DFT results

Calculations on the Al$_{Zr}$-H$_{i}$ associate in monoclinic zirconia (charge -1, spin 1/2, about C1 symmetry, nucleus: Zr with 7 O at 2.08 to 2.41 Å, with the most spin) with DD-PBE0 on HSE06 geometries (remark: not checked against measurements; this charge is never the stable one) yield a quadrupole interaction constant eQV_zz/h for zirconium-91 of -32.7 MHz.